Formula; Method; Shortest C–W bond length between adsorbate and surface [angstrom]; Shortest O–W bond length between adsorbate and surface [angstrom]; Intramolecular C–C bond length of the adsorbed species [angstrom]; C–O bond length in the adsorbate [angstrom]
W(110) with adsorbed CCO; rev-vdW-DF2; 2.04; 2.19; 1.38; 1.29